Calculated properties

| compound | space group | case | theory | remark | result |
|---|---|---|---|---|---|
| ordered Hf0.5Zr0.5O2 | Pc | W_Hf-Ga_Hf, ordered alloy, ground-state structure in each charge state | HSE06 hybrid DFT | the supercell may bias an open shell's anisotropy; not checked against measurements | algebraically smallest eigenvalue of P_ij, the elastic dipole tensor, in the 0 charge state (positive if the crystal expands) -11.2 eV; middle principal value of the elastic dipole tensor P_ij at q = 0 (positive = expands the crystal) -9.4 eV; maximum eigenvalue of the elastic dipole tensor P_ij for q = 0 (positive = expansive) -1.0 eV |
| HfF4(100) | - | ligand transfer F* + WCl6 → Cl* + WFCl5, which hands Cl to a top Hf atom (originally bonded to 6 F), 1.52 nm² cell | ωB97M-V//r2SCAN+rVV10 | not checked against measurements | energy of the most strongly bound state found relative to the separated reactants -1.10 eV; energy change from the most tightly bound state found to the separated products 1.04 eV |
| hexagonal cadmium sulfide | - | Gd_Cd center | DD-RSH-CAM | this method missed its lab check | maximum stable charge state 1 e; lowest value of q among the stable charge states 0.00 e |
| asymmetric-dimer Si0.5Ge0.5(100)-p(2×2) dosed from the pristine state to 9.8 adsorbed H per nm² | - | surface area of 1.23 nm² per cell | r2SCAN+rVV10 | a rebuilt layer, which a real surface needn't reach; from a provisional projection; one random arrangement of the alloy | mean ICOHP of the intact back bonds to Ge, Si before the modification (surface Ge bonded to 1 H of the added atoms) -4.65 eV; mean ICOHP of the intact back bonds to Ge, Si after the modification (surface Ge bonded to 1 H of the added atoms) -5.28 eV |
| amorphous 2:3:1 indium-gallium-zinc oxide | - | O atom (bonded to 2 In and 1 Ga; 2.51 Å from the defect) at interstitial H (charge +1; as a hydroxyl; nearest metals Ga at 2.4 Å, Ga at 2.7 Å, Ga at 2.7 Å, Ga at 3.4 Å and In at 3.5 Å) | LAK on r2SCAN geometries | such values missed their lab check; a learned potential made the glass | ¹⁷O quadrupolar coupling constant C_Q 5.98 MHz |
| CHCCCHCHCC/Rh(100) adsorption system | - | - | rev-vdW-DF2 | - | closest C(ads)–Rh(surf) contact 2.00 Å; d_max(C-C) within the adsorbate 1.45 Å |
| polar orthorhombic (Pca21) HfO2 with Sc on 3.12% of the cation sites and V on 3.12% of the cation sites | - | stress-free, one quasi-random Hf30ScVO64 cell, uniform polarization reversal with the polar and spacer layers swapping roles | r2SCAN meta-GGA | the same calculation in r2SCAN+rVV10 missed its lab check; another path to the same state is lower; real films switch at far lower fields | intrinsic coercive field for forward switching, from the steepest slope of the energy path 15.0 MV/cm; ideal coercive field from the steepest point of the switching energy profile, backward 15.3 MV/cm |
| sapphire (alumina) | - | Mn_i center, charge state +3, 2 unpaired electrons, free-carrier scattering neglected, directionally averaged | PBEsol (partly with r2SCAN force constants) + T-matrix and Boltzmann transport | the same calculation in r2SCAN missed its lab check on dopants that give free carriers; the defect's scattering is probably a little low; leaves out scattering by the defect's spin or reorientation | lattice thermal conductivity at 300 K for a defect concentration of 1 × 10¹⁷ cm⁻³ 36.4 W/m-K; lattice thermal conductivity (LTC) with 1 × 10^18 defects/cm^3 at T = 300 K 36.3 W/m-K; lattice thermal conductivity κ_l (300 K, 1e19 defects/cm³) 34.8 W/m-K; κ_ph (T = 300 K, N_def = 1 × 10²⁰ cm⁻³) 26.6 W/m-K; k_L (300 K, defect conc. 1e21 cm⁻³) 13.1 W/m-K |
| HfO2 layer on the (001) surface of silicon | - | Si atom (bonded to 1 O at 1.67 Å and 2 Si at 2.38 Å; 2.1 Å from the defect's centre; 1.9 Å into the Si from the interface) at a Si vacancy (charge 0; 0.4 Å into the Si from the interface) in a stack | r2SCAN ΔSCF on HSE06 geometries | atoms' shifts narrowly missed their lab check; one small model of the interface; the frozen core made Si's shifts 12% too large in test molecules | Si 2p XPS chemical shift from the mean binding energy inside the defect-free silicon 1.18 eV |
| SiH2I2(a) → SiH2I(a) + I(a) on Si-terminated CoSi2(111) predosed to a coverage of 5.4 Co atoms/nm² | - | in-plane cell area 1.12 nm² | harmonic transition-state theory on rev-vdW-DF2 | this method missed its lab check on clean surfaces' barriers; the saddle has no imaginary mode on a rigid slab; the barrier may be too low, as DFT didn't follow the whole path; an earlier saddle may be higher | log10 of the reverse reaction rate per site in s⁻¹ at unit coverages and 300 °C -1.1; log10 of the reactive uptake coefficient per gas-surface collision at T = 300 °C 0.0 |
| reaction Al(N(CH3)2)3* → Al(N(CH3)2)2* + N(CH3)2* on Al-terminated θ-CuAl2(001) precovered with 1.1 iPr-amd per nm² | - | 1.83 nm² cell, iPr-amd: N,N'-diisopropylacetamidinate | RPBE//rev-vdW-DF2 | the surface itself rearranges | activation energy from the adsorbed reactant 0.99 eV |
| zinc and germanium co-doped zinc blende GaN, 25 at.% Zn and 25 at.% Ge on the cation sublattice | - | zero stress, one Ga24Zn12Ge12N48 special quasirandom structure (SQS) | r2SCAN+rVV10 | - | ECN of N 3.8; average length of bonds to N 1.934 Å |